Calculated properties

## α-cristobalite SiO2(101) with 4.9 Q3 silanols (single Si-OH) per nm², reaction O-SiH2I* + OH → O-SiH2(OH)* + I (ligand's substitution by a radical; following O-H* + SiH2I2 → O-SiH2I* + HI; the grafted Si is bonded to one O of the surface), periodic surface cell, 1.63 nm²
HSE06-D3(BJ)//r2SCAN+rVV10 with a ωB97M-V cluster correction results
remark: not checked against measurements; no saddle was found
Ea,overall incl. desorption (largest energy increase from any state to a later one): 0.24 eV

## inward diffusion of B at the stepped Mo(321) surface, 1.8 B atoms/nm², from its most stable site up to 2.15 Å deep to that 2.15 to 4.3 Å deep
BEEF-vdW on rescaled rev-vdW-DF2 geometries results
remark: not checked against measurements
overall activation energy (no ZPE): 1.87 eV

## outward diffusion of O at the ferromagnetic Co(0001) surface, O_sub → O_ads at 2.1 atoms nm⁻², minimum-energy sites, subsurface site taken within the first 2.15 Å
RPBE on rescaled rev-vdW-DF2 geometries results
overall activation energy (no ZPE): 0.00 eV

## inward diffusion of H at the Al-terminated θ-CuAl2(001) surface, the most weakly bound atom of an adsorbed layer of 9.6 H atoms/nm² (7 per cell), with the others left on the surface, from its most stable site on the surface to that up to 2.15 Å deep
RPBE on rescaled rev-vdW-DF2 geometries results
remark: not checked against measurements; the saddle leads to a state with another adatom moved
overall activation energy (no ZPE): 0.68 eV

## outward diffusion of O at the Ni/Si-terminated NiSi(111) surface, axes b < a < c, the most weakly bound atom of an adsorbed layer of 5.2 O atoms/nm² (4 per cell), with the others left on the surface, from its most stable site 2.15 to 4.3 Å deep to that up to 2.15 Å deep
rev-vdW-DF2 results
remark: not checked against measurements; the layer reconstructs the surface, and other reconstructions may be lower; a lower route may have been missed
overall activation energy (no ZPE): 1.02 eV
zero-point energy correction to the barrier: -0.03 eV
attempt frequency at 300 °C: 9.6e+12 s⁻¹

## outward diffusion of H at the Ru(0001) surface, 1.7 H atoms/nm², from its most stable site 2.15 to 4.3 Å deep to that up to 2.15 Å deep
r2SCAN+rVV10 on rescaled rev-vdW-DF2 geometries results
overall activation energy (no ZPE): 0.70 eV

## β-phase Ga2O3(010) surface after hydroxylation, with areal densities of 5.8 nm⁻² for terminal OH and 5.8 nm⁻² for bridging OH, reaction O-H* + Sn(tBu)(NMe2)3 → O-Sn(tBu)(NMe2)2* + HNMe2 (first ligand exchange), periodic surface cell, 1.37 nm²
ωB97M-V//r2SCAN+rVV10 results
remark: r2SCAN+rVV10 missed its lab check on barriers; includes a rearrangement after desorption; other bonds change too
Ea,overall incl. desorption (largest energy increase from any state to a later one): 0.25 eV

## C out-diffusion at the Co/Si-terminated CoSi2(110) surface, 1.2 × 10¹⁴ C atoms/cm², migration from the most favorable site 2.15–4.3 Å deep to the most favorable one no deeper than 2.15 Å
RPBE on rescaled rev-vdW-DF2 geometries results
remark: not checked against measurements; metastable, as a structure with a displaced host atom lies lower; a lower route may have been missed; a lower minimum on the inner side makes the barrier from there higher
overall activation energy (no ZPE): 0.54 eV